First-principles data

When CuHg2BSe2S2 in Pmn21, no. 31 is calculated with hybrid DFT (HSE06), the electron effective mass is 0.13 m₀.
We ran GLLB-SC on PbMg4Se5 in Imm2, no. 44 and found that its electron effective mass is 0.76 m₀.
When Cu2TeBr6 in R-3, no. 148 is calculated with optPBE-vdW, the electron effective mass is 0.59 m₀.
We ran DFT (PBEsol) on Rb2Na3LiH6 in C2, no. 5 and found that its electron effective mass is 0.66 m₀.
We ran TASK on CaTa2O6 in C2/m and found that its electron effective mass is 1.20 m₀.
We ran DFT (r2SCAN) on In2PbI6 in R3 and found that its electron effective mass is 0.87 m₀.
When LiAlS2 in R-3m, no. 166 is calculated with r²SCAN+D4, the electron effective mass is 0.52 m₀.
We ran optB88-vdW on Ag2LiRhH6 in P-3m1, no. 164 and found that its electron effective mass is 0.50 m₀.
When Ba3Sb2 in P-3m1, no. 164 is calculated with DFT (PBEsol) (remark: doubtful: the gap is so narrow that the bands may be inverted), the electron effective mass is 0.39 m₀.
When Zn3BiI3 in Pm, no. 6 is calculated with r²SCAN+D3(BJ)-ATM, the electron effective mass is 0.12 m₀.
When LuTaO4 in Cmcm, no. 63 is calculated with MVS, the electron effective mass is 0.54 m₀.
When CsLiMgS2 in I-4m2, no. 119 is calculated with LAK, the electron effective mass is 0.47 m₀.
We ran MGGAC on SrCaNCl in R3m, no. 160 and found that its electron effective mass is 0.57 m₀.
We ran r²SCAN+D3(BJ) on C2BrNO in P-1, no. 2 and found that its electron effective mass is 3.29 m₀.
When BeZnSnPbP4 in I-4, no. 82 is calculated with HISS, the electron effective mass is 0.32 m₀.
We ran TASK on Lu2Zr2Se7 in Fd-3m, no. 227 and found that its electron effective mass is 0.37 m₀.
We ran DFT (PBEsol) on BaTiN2 in P4/nmm (remark: doubtful) and found that its electron effective mass is 0.22 m₀.
We ran mBEEF on K4BaSnSe2Te2 in Pm, no. 6 and found that its electron effective mass is 0.85 m₀.
We ran DFT (r2SCAN) on Mg2PI in R3m, no. 160 and found that its electron effective mass is 0.47 m₀.
When La2ScInO6 in R-3, no. 148 is calculated with DFT (r2SCAN) (remark: doubtful), the electron effective mass is 3.49 m₀.
When SrAl2O4 in Fd-3m, no. 227 is calculated with DFT (PBEsol), the electron effective mass is 0.34 m₀.
When AgScPbO4 in I-4, no. 82 is calculated with MS1, the electron effective mass is 0.67 m₀.
We ran DFT (PBEsol) on Mg2CdZnTe4 in I-42m, no. 121 and found that its electron effective mass is 0.12 m₀.
When Na4H4TeSSe2 in Cm, no. 8 is calculated with hybrid DFT (HSE06), the electron effective mass is 0.30 m₀.
When Rb2AgZrOF5 in I4mm is calculated with DFT (LDA), the electron effective mass is 0.53 m₀.
When Zn4SSe2Te in Pmm2 is calculated with TASK, the electron effective mass is 0.18 m₀.
When Ag2CdGeS3Se in Cm, no. 8 is calculated with DFT (PBEsol) (remark: doubtful: the gap is so narrow that the bands may be inverted), the electron effective mass is 0.06 m₀.
We ran DFT (PBEsol) on CaH2CdO2Cl2 in P3m1 and found that its electron effective mass is 0.43 m₀.
We ran MS-PBEl on ScInN2 in P4/nmm and found that its electron effective mass is 0.35 m₀.
When Cd2SnSe3S in Cm, no. 8 is calculated with DFT (PBEsol), the electron effective mass is 0.14 m₀.
When Zn6S2Te3Se in P1, no. 1 is calculated with DFT (PBEsol), the electron effective mass is 0.11 m₀.
We ran DFT (r2SCAN) on Ti4Pt3NiGe4 in R3m, no. 160 and found that its electron effective mass is 2.23 m₀.